Computed values

Q: What does r²SCAN give for ScCo2B6 (Immm)?
A: The Vzz(Sc) is 3.65 ×10²¹ V/m², the Sc quadrupolar asymmetry parameter ηQ is 0.57, the Sc quadrupolar coupling magnitude is 19.4 MHz, the highest nuclear quadrupole resonance frequency of scandium is 4.02 MHz, the Vzz(Co) is -2.71 ×10²¹ V/m² and the Co quadrupolar asymmetry parameter ηQ is 0.59.

Task: estimate the r²SCAN result for MgPtAl5 (P4/mmm).
Answer: real part of the dielectric constant at a wavelength of 633 nm -19 and absorptive part ε2 of the complex permittivity for 633 nm light 32

Task: estimate the r²SCAN shifted to the HSE06 gap with spin–orbit coupling result for BiSbSe3 (Pnma).
Answer: theoretical absorption edge offset above Eg 0.11 eV, E_onset (direct absorption, α = 10/μm) 1.42 eV, α at 589 nm (direct transitions only) 36 per μm and ideal PCE at 0.5 μm absorber thickness (direct transitions only) 27.8 %

Task: estimate the r²SCAN+rVV10 result for AgBrF3 (P1).
Answer: hole eff. mass (in-plane) 1.5 m₀, effective hole mass for density of states calculations 3.1 m₀, effective valence band density of states (300 K) 1.4e+20 cm^-3, energy offset ΔE to the next same-spin valence band 0.23 eV and absolute VBM↑–VBM↓ separation 0.01 eV

Q: What does r²SCAN give for Ho4NiGa12 (Im-3m)?
A: The interband part of Im ε(ω) at a photon energy of 3 eV is 18 and the interband part of Im ε(ω) at a photon energy of 5 eV is 7.3.

Q: What does HSE give for Pt3Bi2 (Ibam)?
A: The theoretical band gap with SOC is 0.00 eV.

Task: estimate the r²SCAN+rVV10 result for C16H16N2O (P-1).
Answer: electron effective mass m* 9.60 m₀

Q: What does r²SCAN give for Mg6Co2In (Immm)?
A: The DOS(EF) is 0.39 per eV per atom.

Task: estimate the r²SCAN result for Hf6Cu7Zn16 (Fm-3m).
Answer: volume-specific absorption cross-section σ_abs/V of a small sphere in H₂O (400–700 nm) 18 μm²/μm³ and volume-specific absorption cross-section σ_abs/V of a small sphere in H₂O (700–1350 nm) 3.9 μm²/μm³

Q: What does r²SCAN give for Sc2SnSb (Cmcm) (remark: metallic, and in good metals electrons carry most of the heat)?
A: The Wiedemann–Franz estimate of κe at T = 300 K is 19 W m-1 K-1, the bulk-to-shear modulus ratio is 1.93, the longitudinal elastic wave velocity (vl) is 4.66 km/s, the shear-wave speed cs is 2.58 km/s, the mean acoustic wave velocity is 2.87 km/s, the T_Debye is 294 K and the theoretical minimum κL is 0.64 W m-1 K-1.

Q: What does r²SCAN give for Cu2RhSe2S (C2/m)?
A: The average QTAIM charge of Cu is 0.47 e, the average QTAIM charge of Rh is 0.43 e, the average QTAIM charge of Se is -0.42 e and the average QTAIM charge of S is -0.53 e.

Q: What does HSE give for Rb3Pa2S5Cl2 (I4/mmm)?
A: The theoretical band gap is 1.01 eV.